Calculated properties

(010)-oriented monoclinic Zn₃SeTe₂ surface [#9], 12.6 Å slab
functional: GAM
electron affinity: 3.60 eV

rhombohedral YRhAl₄Ge₂ [#166], neutral antisite Al on the Ge sublattice, 32-site supercell
functional: GGA-PBEsol
density of states within about 0.4 eV of the Fermi level: 0.299 states/eV per atom

ScTaS4 [P2/m], sheet, 3 layers
functional: sX-LDA
calculated smallest direct gap: 0.335 eV

orthorhombic K₂HfHF₅ [#38]
functional: r²SCAN
bulk modulus: 60 GPa

rhombohedral La₃Ir₇Rh₂ [#166]
functional: r²SCAN
lattice constant a: 5.361 Å
lattice constant c: 26.59 Å
density: 14.82 g/cm³
mean distance to the nearest neighbour: 2.751 Å
shortest distance between two atoms: 2.618 Å

hexagonal Hf₃Zr₃MnSn₂ [#189]
functional: r²SCAN
density of states within about 0.4 eV of the Fermi level: 0.931 states/eV per atom

orthorhombic Co₄PtNi [#25]
functional: GGA-PBEsol
lattice constant a: 2.554 Å
lattice constant b: 3.484 Å
lattice constant c: 7.624 Å
density: 11.98 g/cm³
mean distance to the nearest neighbour: 2.420 Å
shortest distance between two atoms: 2.388 Å

monoclinic ordered Mg₀.₆₂₅Zn₀.₃₇₅O [#10], Li atom occupying a Mg lattice site (site 2 of 3), substituted fraction x = 1/10
functional: LDA
remark: doubtful
net spin moment of the cell: 0.453 μB
largest spin moment on one atom: 0.058 μB

tetragonal NbCoAl₅ [#123], Ir atom occupying a Co lattice site, substituted fraction x = 1/4
functional: optB88-vdW
remark: doubtful: it includes the strain energy of another functional's geometry
substitution energy: -0.74 eV

In2GaAl2Sb5 [I-4m2], (100) surface, 6.7 Å film
functional: PBEsol+D3
ionization energy: 4.59 eV

TaMo3Si2Ge6 [Pm], neutral Ta-on-Mo antisite (next to 5 Ge and 4 Si), 24-atom cell, from the pure elements
functional: SevenNet-0 (machine-learned potential)
formation energy: 0.23 eV

4H-SiC, S atom occupying a C lattice site (site 1 of 2), substituted fraction x = 1/16
functional: DSH
calculated widest gap near the Fermi level: 1.091 eV
calculated gap between filled and empty levels: 1.091 eV
expt.: undoped SiC (4H, P63mc): band gap = 3.3 eV